DFT results

| formula | system | method | remark | Zn 2p core-level shift (CLS) from the mean Zn binding energy in the pristine film [eV] |
|---|---|---|---|---|
| amorphous InGaZnO₄ with a low mass density of 5.24 g cm⁻³ | Zn atom (neighbours O at 1.88, 1.92, 1.96 and 2.37 Å; nearest metal Ga at 2.90 Å), defect-free, melt-quenched sample 7 | HSE06 ΔSCF on r2SCAN geometries | not checked against measurements; a learned potential made the glass | 0.68 |